First-principles data

harmonic transition-state theory on rev-vdW-DF2 run on reaction Ru(CH2CHCHCH2)(CO)3* + O* → Ru(CO)3* + CH2CHCHCH2O* on the Ru(0001) surface (remark: this method missed its lab check on barriers; the saddle is only one stage's, and another may be higher; a much lower path may exist; DFT didn't follow the whole path) finished: 200 °C forward rate constant per site at unit coverages, log10(k/s⁻¹) = -14.2, 300 °C forward rate constant per site at unit coverages, log10(k/s⁻¹) = -9.3, 400 °C forward rate constant per site at unit coverages, log10(k/s⁻¹) = -5.8, base-10 logarithm of the per-site reverse rate constant in s⁻¹ at 300 °C and unit coverages = -1.1
harmonic transition-state theory on rev-vdW-DF2 run on reaction CH3CH2OH* + Cl* → CH3CH2O* + HCl* on the Rh(111) surface (remark: this method missed its lab check on barriers; a lower path, on which other bonds change too, may exist) finished: 200 °C forward rate constant per site at unit coverages, log10(k/s⁻¹) = -2.3, 300 °C forward rate constant per site at unit coverages, log10(k/s⁻¹) = 0.6, 400 °C forward rate constant per site at unit coverages, log10(k/s⁻¹) = 2.6, base-10 logarithm of the per-site reverse rate constant in s⁻¹ at 300 °C and unit coverages = 9.5
harmonic transition-state theory on rev-vdW-DF2 run on H loss from adsorbed cyclopentadienyl to give cyclo[CCHCHCHCH]* and H* on Mo(111) (remark: this method missed its lab check on barriers) finished: log10 of the forward rate coefficient in s⁻¹ at 200 °C = 4.0, log10 of the forward rate coefficient in s⁻¹ at 300 °C = 5.5, log10 of the forward rate coefficient in s⁻¹ at 400 °C = 6.5, base-10 logarithm of the per-site reverse rate constant in s⁻¹ at 300 °C and unit coverages = 4.0
harmonic transition-state theory on r2SCAN+rVV10//rev-vdW-DF2 run on the reaction SiHF3* → SiHF2* + F* on Ir(211) (remark: the same calculation in rev-vdW-DF2 missed its lab check on barriers; it probably has a faster way to split; DFT didn't follow the whole path) finished: log10 of the forward rate coefficient in s⁻¹ at 200 °C = 5.1, log10 of the forward rate coefficient in s⁻¹ at 300 °C = 6.2, log10 of the forward rate coefficient in s⁻¹ at 400 °C = 7.1, base-10 logarithm of the per-site reverse rate constant in s⁻¹ at 300 °C and unit coverages = 4.7, log10 of the reactive sticking coefficient at 300 °C = -5.7